Simulation summary

compound	symmetry	system	functional	result
rhombohedral BaSrI₃Cl	R3m, rhombohedral	-	SevenNet-l3i5 (machine-learned potential)	mean atomic volume 43 Å³/atom
tetragonal Cd₂SiS₄	I-42m, tetragonal	+3% uniaxial strain along [100], other dimensions held	r2SCAN	average nearest-neighbor distance ⟨dNN⟩ 2.257 Å; distance from silicon to the closest atom in its first coordination shell 2.134 Å; distance from Si to its farthest first-shell neighbor 2.134 Å
rhombohedral KNaSe₆At₂	R3, rhombohedral	-	RS-DDH	calculated lowest direct band-gap energy E_dir 2.080 eV
half-Heusler HfPtGe	F-43m, cubic	-	DD-PBE0	calculated lowest direct band-gap energy E_dir 1.581 eV